{"compound": "hexagonal ZrWS4 (zirconium tungsten sulfide)", "space_group": "P-6m2, hexagonal", "method": "HSE06+D3(BJ)", "min. optical phonon freq. at Γ (imag. as negative) [cm-1]": 36.74}
{"compound": "tetragonal Mg2HgZn2S5 (magnesium mercury zinc sulfide)", "space_group": "I-4m2, tetragonal", "system": "at 1.5 GPa", "method": "HSE06", "calculated band-gap energy [eV]": 2.6}